{"formula": "clean (111) surface of platinum", "case": "trimethoxy(propyl)silane adsorbed, slab cell with a surface area of 1.07 nm²", "xc": "transition-state theory on rev-vdW-DF2//r²SCAN+rVV10", "remark": "this method missed its lab check on desorption; its electronic state is in doubt", "Arrhenius E_des for intact molecular desorption at 250 °C [eV]": 1.01, "log10[k_des,mol (s⁻¹)] at 150 °C": 7.6, "log10[k_des,mol (s⁻¹)] at 250 °C": 9.9, "log10[k_des,mol (s⁻¹)] at 350 °C": 11.5, "log10[k_des,mol (s⁻¹)] at 450 °C": 12.6}
{"formula": "otherwise clean GaP(001)-2×4 with mixed dimers", "case": "reaction PH3(g) + CH3* → PH2* + CH4(g) (exchange with a surface group; the molecule's H atom bonds to the surface group's C atom, and the rest of the molecule stays on the surface) at a surface Ga atom, a neighbouring P bears H, 2.36 nm² cell", "xc": "ωB97M-V//r²SCAN+rVV10", "remark": "not checked against measurements", "adsorption energy before reaction, E(adsorbed) − E(separated) [eV]": -0.60, "reaction energy ΔE, separated reactants → separated products [eV]": -0.79, "energy change from separated reactants to products still adsorbed on the surface [eV]": -0.93, "energy required to desorb the gaseous product [eV]": 0.15}
{"formula": "zinc blende GaN with Zn on 12.5% of the cation sites and compensating vacancies on 4.17% of the N sites", "case": "stress-free, one quasi-random Ga42Zn6N46 cell", "xc": "r²SCAN+rVV10", "average effective coordination number of Ga": 3.9, "average bond distance of Ga to its bonded neighbors [Å]": 1.939, "average effective coordination number of Zn": 3.3, "average bond distance of Zn to its bonded neighbors [Å]": 1.967, "average effective coordination number of N": 4.0, "average bond distance of N to its bonded neighbors [Å]": 1.942}
{"formula": "bare Ta(110)", "case": "ordered monolayer of the carboxylic acid C13H26O2 (R-COOH → RCOO* + ½ H2, R = dodecyl), 3.72 molecules per nm², 2 per cell", "xc": "rev-vdW-DF2", "remark": "a carboxylate has bent over, and binds through its carbon too", "number of gauche defects in the chains [per cell]": 0, "mean molecule–substrate bond count [per molecule]": 7.5, "mean O_ads–Ta_surf bond length [Å]": 2.18, "mean C_ads–Ta_surf bond length [Å]": 2.54}